First-principles data

TiNb3 (space group P4/mmm, tetragonal), Zr_Ti center, substituted fraction x = 1/8 | DFT-PBEsol | electronic density of states near the Fermi level (within about 0.4 eV): 1.514 states/eV per atom
Ca2Ir4ZnGa3 (space group P-4m2, tetragonal), Al_Ga center (5-fold site), with 6.67% aluminum | r²SCAN-L | electronic density of states near the Fermi level (within about 0.4 eV): 0.389 states/eV per atom